| crystal | space group | system | functional | remark | result |
|---|---|---|---|---|---|
| WS2 monolayer on a polar α-In2Se3 monolayer | - | √7×√7 on 2×2 cells, rotated by 19°, the polar layer strained to fit, the polar layer's dipole towards WS2, which lies on its fourfold side | optB86b-vdW | not checked against measurements; sensitive to the choice of valence shells | interlayer binding energy Eb 17.43 meV/Å^2; vertical distance between the nearest atomic planes of adjacent layers 3.320 Å |
| gas-phase ion-pair formation e⁻ + HfCl(NMe2)3 → HfCl(NMe2)2⁻ + NMe2⁺ (rearranged) + e⁻ | - | - | r2SCAN-D4//ωB97X-D3(BJ) | not checked against measurements | minimum energy thermochemically required for the reaction at 0 K 9.65 eV |
| S on Si's site with added H near the interface of Si4O5N2 on Si(001) | - | 2.9 Å into the Si from interface 1 | HSE06 | one site in one model | net magnetic moment (spin only) in charge state -1 0.00 μB |
| GaN(10-10) with 1 ML NH2 atop surface Ga and 1 ML H atop surface N (one per site) | - | band of the Ga-N stretch of NH2 bonded to Ga (4 modes per cell) at the reacting site before the step N-H* + HfCl4 → N-HfCl3* + HCl, 1.0 nm² surface cell | rev-vdW-DF2 | - | intensity-weighted mean harmonic frequency 577 1/cm |
| gaseous RhH2Br(CO)3 | - | - | ωB97X-D3(BJ) | - | dipole moment 4.41 D |
| AlCl3/RhAl(110) adsorption system (Al/Rh-terminated, 15.8 Al/nm² preadsorbed) | - | supercell area of 1.01 nm² | rev-vdW-DF2 | the surface itself rearranges | shortest adsorbate-surface Al-Al bond length 2.61 Å; shortest interfacial Cl–Al bond, adsorbate Cl to surface Al 2.35 Å; longest Al-Cl bond length in the adsorbate 2.33 Å |
| Ruddlesden-Popper Sr4Ti3O10 with 4 Sr replaced by Pb per 2 formula units | - | stress-free P1 structure, lowest-energy arrangement identified | HSE06 on r2SCAN+rVV10 geometries | not checked against measurements; its symmetry isn't settled | calculated band-gap energy 3.23 eV |
| gas-phase silylation MoHCp(CO)3 + Si2H6 → Mo(SiH3)Cp(CO)3 + SiH4 | - | - | ωB97X-D3(BJ) | - | d(Mo–Si) of the new bond in the first product 2.54 Å; Mayer bond order of the first product's new molybdenum–silicon bond 0.81; Hirshfeld partial charge on the Mo atom of the first product 0.29 e; length of the newly formed Si–H bond in the second product 1.48 Å; second-product Mayer bond order for the newly created Si–H bond 0.96; Hirshfeld partial charge q(Si) in the second product 0.29 e |
| reaction of [Sn(H3SiO4)(OH)3(H2O)2] with H4SiO4 in water to give [Sn(H3SiO4)2(OH)2(H2O)2] and H2O | - | ligand, in any protonation state: silicate | r2SCAN-D4/SMD//B3LYP-D4 with 12 explicit outer waters | not checked against measurements, and ωB97M-V/SMD's mean absolute error on binding constants is 2.5 log units | logarithmic equilibrium constant log K at 25 °C 1.8 |
| 4H-SiC | P63mc | S on C's site next to interstitial N, on the hexagonal site of C, net spin 1 μB at charge 0 and 0 μB at charge -1, in a metastable form at charge 0 | r2SCAN + one-dimensional multiphonon theory with HSE06 coupling | one charge is never the lowest (negative U); from an extrapolated curve; such values missed their lab check badly, and real capture can be far faster | direct multiphonon-emission cross section for conduction-band electron capture at room temperature, q = 0 4.7e-18 cm² |
| reaction Ni(CH2CHCH2)(Cp)* → Ni(CH2CCH2)(Cp)* + H* on Ni-terminated δ-Ni2Si(100) (axes b < a < c) precovered with 1.9 CH2CHCH2 per nm² | - | supercell area of 1.05 nm² | harmonic transition-state theory on optB88-vdW//rev-vdW-DF2 | the same calculation in rev-vdW-DF2 missed its lab check on clean surfaces' barriers; the layer rearranges into a higher form than its reference, and a lower one may exist; an adsorbate's ring lies on the surface, and has nearly left its metal; close to its periodic image, so may depend on the cell's size; DFT didn't follow the whole path; may be too fast, as any rise to the separated fragments isn't counted | log10 of the forward rate coefficient in s⁻¹ at 200 °C 1.3; log10 of the forward rate coefficient in s⁻¹ at 300 °C 3.4; log10 of the forward rate coefficient in s⁻¹ at 400 °C 4.8 |
| Pt diffusion in bulk Rh | - | - | PBEsol | the same calculation in r2SCAN missed its lab check | ΔE_sub of Pt relative to the most stable Pt state there 0.00 eV; energy of the Pt_Rh–V_Rh pair relative to the most stable Pt state there 1.93 eV |
| bare W(110) surface | - | band of the umbrella of CH3 bonded to C (one mode per cell) at the reacting site after the step EtSH → SEt* + H* (EtSH dissociates at a bond to H), 1.1 nm² surface cell | PBEsol | such values missed their lab check in r2SCAN+rVV10; the product may have lower forms | harmonic frequency 1331 1/cm |
| β-silicon nitride | No. 176 | N-site P, 6h site of nitrogen, -2 charge state, off-site relaxed P, no scattering by free carriers, 1·10²⁰ defects per cm³ | PBEsol (partly with r2SCAN force constants) + T-matrix and Boltzmann transport | the same calculation in r2SCAN missed its lab check on dopants that give free carriers; the defect's scattering is probably a little low; this method makes the pure crystal's conductivity far too high | lattice thermal conductivity perpendicular to the c axis at room temperature 55.4 W/m-K; lattice contribution to the thermal conductivity in the c direction at room temperature 89.5 W/m-K |
| interstitial O in the HfO2/Si(001) interface region | - | 0.7 Å into the Si from interface 1, the upper (001) face of Si against HfO2, bonded to 2 Hf + 1 Si at charge 0, bonded to 3 Hf at charge -2, Fermi level at the VBM of Si, against O2 molecules | HSE06 | one site in one model; includes a wider rearrangement of the stack; its rebonding leaves an atom further out short of a bond; not converged with the cell's size; its depth differs with its charge; not checked against measurements | defect formation energy in charge state -1 -1.33 eV |
| α-cristobalite SiO2(101) with 4.9 single silanols per nm² | - | band of the bend of OH bonded to Si (mixed with the Si-O stretch of OH bonded to Si; motion of the slab's own bonds; 5 modes per cell) at the reacting site after the step O-MoOCl3* + NH3 → O-MoOCl2(NH2)* + HCl (earlier: MoOCl4 binds at O-H and loses Cl as HCl), 1.6 nm² cell | PBEsol | not checked against measurements; the product may have lower forms | IR band intensity per simulation cell (electric field along the surface normal) 560 km/mol |
| tetragonal germanium dioxide | - | Ag at an interstitial site, each chemical potential set to the energy per atom of the pure element | r2SCAN with HSE06 band edges | a lower state may be missing; not checked against measurements | formation energy ΔEf with the Fermi level at the center of the bandgap 6.64 eV; favored charge state for the Fermi level at the gap center 1 e |
| α-Al2O3 | R-3c | F on O's site next to La on Al's site, charge 0, spin 1/2, about C1 symmetry, nucleus: Al with 5 O at 1.78 to 2.07 Å, 2.79 Å from the atom with the most spin | DD-PBE0 on HSE06 geometries | this charge is never the stable one; the isotropic part lacks core polarization | isotropic ²⁷Al HFCC 58.4 MHz; b(²⁷Al) = (A∥ − A_iso)/2 4.93 MHz |
| bare rutile SnO2(110) | - | ordered monolayer of the phosphonic acid C4H11O3P (R-PO(OH)2 → RPO3H* + H*, R = butyl, H* on a surface anion), 1-molecule cell, 2.33 molecules/nm² | optB88-vdW on rev-vdW-DF2 geometries | this kind of calculation missed its lab check; sensitive to the slab's thickness; such changes were mostly too negative; protons moved, so the layer isn't quite the equation's product | work function change upon coating (vacuum level shift, no band bending) -1.21 eV |
| gallium phosphide (GaP) | - | Ga-site Sb, most favourable atomic arrangement for each defect charge | DD-r2SCAN | not checked against measurements | isotropic elastic dipole in charge state +1 with the Fermi level at the VBM (positive for lattice expansion) 8.9 eV |
| CH3CH2O adsorbed on CH2CHCH2-precovered Ir(111) with 2.9 CH2CHCH2 per nm² | - | supercell area of 1.03 nm² | optB88-vdW//rev-vdW-DF2 | the same calculation in rev-vdW-DF2 missed its lab check on clean surfaces; the layer rearranges into a higher form than its reference, and a lower one may exist | formation energy taking CH4(g), H2O(g) and H2(g) as reference states 1.56 eV; ΔE_ads relative to the clean surface (positive = weaker adsorption) 0.16 eV |
| adsorbed Co(Me-amd) + adsorbed O → adsorbed Co + adsorbed CH3NC(CH3)(O)NCH3 on an Co(0001) slab | - | Me-amd: N,N'-dimethylacetamidinate | optB88-vdW//rev-vdW-DF2 | this method puts whole depositions too far uphill | reaction energy for separately adsorbed reactants and products 1.36 eV |
| the gas-phase dissociative electron attachment e⁻ + Ti(NCO)(NMe2)3 → Ti(NMe2)3⁻ + NCO | - | - | PBE0-D3(BJ)//ωB97X-D3(BJ) | not checked against measurements; a ground state's spin is unsure | minimum energy thermochemically required for the reaction at 0 K 4.82 eV |
| alpha-Ga2O3 | R-3c | C on O's site, charge -1, 1 unpaired electron, no free-carrier scattering, 1e20 defects/cm³, averaged over directions | HSE06 (partly with r2SCAN force constants) + T-matrix and Boltzmann transport | the same calculation in r2SCAN missed its lab check on dopants that give free carriers; the defect's scattering is probably a little low; leaves out scattering by the defect's spin or reorientation; the change in the bonds probably reaches beyond the atoms calculated | κ_lat at room temperature with the defect modeled as a pure force-constant perturbation 13.9 W/m-K |
| amorphous Ga-Zn oxide (Ga:Zn = 2:1) | - | O atom (bonded to 3 Ga; 2.54 Å from the defect) at interstitial H (charge +1; as a hydroxyl; nearest metals Zn at 2.3 Å, Ga at 2.4 Å, Zn at 2.8 Å, Ga at 3.0 Å and Ga at 3.1 Å) | r²SCAN | such values missed their lab check; a learned potential made the glass | nuclear quadrupole coupling constant C_Q of ¹⁷O 5.81 MHz; asymmetry parameter of the nuclear quadrupole interaction 0.35 |
| gas-phase ligand-exchange intermediate (reactants Co(CH2CHCH2)(CO)3 + AlH(CH3)2, products CoH(CO)3 + Al(CH2CHCH2)(CH3)2) | - | on the singlet surface but off the reaction path, with the old bonds as well as the new | ωB97X-V | - | Al–C separation for the bond created by the reaction 2.32 Å; bond order (Mayer) of the Al–C bond formed on going from reactants to products 0.72 |
| IrSi | Pnma | Al migration by the interstitial mechanism, axes b < a < c | r²SCAN | - | net atomic charge of Al from Bader analysis, lowest-energy state 2.36 e; m_Al, lowest-energy state 0 μB; ΔV_rel (ground state) 16.0 Å³; shortest Al-Si distance in the lowest-energy state 2.32 Å; shortest Al-Ir distance in the lowest-energy state 2.45 Å |
| hydroxylated m-HfO2(001) at a bridging OH coverage of 7.6 nm⁻² | - | C atom (bonded to H, O and 2 C) of intact adsorbed iPrOH, adsorbed at an areal density of 0.95/nm² | HSE06 ΔSCF on r2SCAN+rVV10 geometries | not checked against measurements | C 1s CLS vs. gaseous iPrOH (C bonded to H, O and 2 C) -0.12 eV |
| Nb atom inserted into amorphous Cu50Ta50 | - | starting positions at the largest voids, after relaxation, mean over sites | PBEsol on r2SCAN geometries | not checked against measurements; a learned potential made the glass; some hops end in hardly any well | solution energy at the transition state of the lowest-barrier hop (bulk Nb reference) 2.00 eV |
| Si | Fd-3m | O on Si's site at the 90° Shockley partial, Burgers vector 1/6⟨112⟩, line along ⟨110⟩, glide plane (111), core structure: glide set, with the single-period reconstruction, one defect per 15.4 Å of line | r²SCAN | this method missed its lab check | defect–dislocation binding energy at EF = EV + 0.08 eV, positive for attraction 2.55 eV; defect–dislocation binding energy at EF = EV + 0.59 eV, positive for attraction 2.51 eV |
| monoclinic zirconia | - | Zr-site Ga, charge 0, spin 1/2, about C1 symmetry, nucleus: O with 3 Zr at 2.03 to 2.18 Å, 2.93 Å from the atom with the most spin | HSE06 | a lower, rearranged state exists | atomic p spin population ρp (PAW sphere) 0.022 electrons |
| V impurity at the Σ5 (310)[001] symmetric tilt grain boundary in face-centered cubic Cu | - | 0.81 nm² per solute atom | r²SCAN | only its sign was checked against measurements | free-surface minus interface segregation energy per solute atom (Rice-Wang, negative = embrittling), with the solute at its as-cleaved surface site 0.73 eV; W_sep(segregated) − W_sep(clean), as-cleaved solute position 0.14 J/m^2 |